First-principles data

Q: What does GGA-PBE give for WN (C2/m)?
A: The density of states within about 0.2 eV of the Fermi energy is 0.172 states/eV per atom, the average v_F is 3.970 10⁵ m/s and the energy relative to the I4/mmm phase is -23.61 meV atom⁻¹.

Q: What does GGA-PBEsol give for ordered PdGe0.5Si0.5 (Pmn2_1) (+0.75% uniaxial strain parallel to [001])?
A: The calculated band-gap energy is 0.00 eV.

Task: estimate the SCAN result for AgAs2BaRh (I-4m2) ((001) biaxial strain, ε = +1.5%).
Answer: density of states within about 0.2 eV of the Fermi energy 0.590 states/eV per atom

Task: estimate the GGA-PBEsol result for Al2CaIn2 (Imm2).
Answer: average volume per atom 23.9 Å^3/atom

Task: estimate the DFT-LDA result for Ni2InSb (Fm-3m) (remark: doubtful: it includes the strain energy of another functional's geometry).
Answer: E_f 0.04 eV atom⁻¹

Task: estimate the AM05 result for C4HfTa3 (Pm-3m) (with the lattice vectors of Ta3NbC4).
Answer: bulk modulus K 360 GPa

Task: estimate the WC result for SbSmTe (P4/nmm) (+1.5% [110]/[001] shear strain).
Answer: density of states within about 0.2 eV of the Fermi energy 2.691 states/eV per atom, spin polarisation of the electronic states near the Fermi level 82.03 % and maximum spin magnetic moment on a single atom 5.455 μB

Task: estimate the MEAM (force field) result for 2H-SiC (P63mc) (+2.4% biaxial strain in the (10-10) plane, other dimensions held).
Answer: energy relative to the unstrained structure 20.32 meV atom⁻¹ and average in-plane stress (tensile positive) 12.46 GPa

Q: What does MACE-MPA-0 (machine-learned potential) give for Ge5Na (P-42_1m) (+2% strain along the [110] axis, no transverse cell relaxation)?
A: The energy relative to the unstrained structure is 2.648 meV atom⁻¹ and the uniaxial stress (tension positive) is 1.912 GPa.

Q: What does rev-vdW-DF2 give for selenium(I) bromide (SeBr) (Aea2) (at 6 GPa)?
A: The d_max from Br to its first coordination shell is 2.499 angstrom and the volumetric strain is -18.52 %.

Q: What does GGA-PBEsol give for Pt3Th (Pm-3m)?
A: The calculated band-gap energy is 0.00 eV.

Task: estimate the DFT-LDA result for a nanosheet of BiGeSbTe4 (under an in-plane biaxial strain of +4.8%) (remark: doubtful).
Answer: E_vac − E_F 5.69 eV